Crystal	Case	Method	Remark	Log10 of the zero-point-corrected forward rate per second (at 125 °C)	Log10 of the zero-point-corrected forward rate per second (at 400 °C)	Log10 of the zero-point-corrected reverse rate per second (at 125 °C)	Log10 of the zero-point-corrected reverse rate per second (at 400 °C)
Si dangling bond back-bonded to three Si atoms near the HfO2/Si(001) interface	0.7 Å into the Si from interface 2, the lower (001) face of Si against HfO2, total charge 0, reaction: among the atoms of Si-H + HCl, a step that breaks Si-H, O-H and Hf-Cl and forms Si-Cl, Hf-Cl, Hf-H and H-H	r2SCAN+rVV10 + transition-state theory with a kT/h prefactor	one path at one site in one model; a more direct path may be much lower; not checked against measurements	-4.1	3.1	-6.4	1.7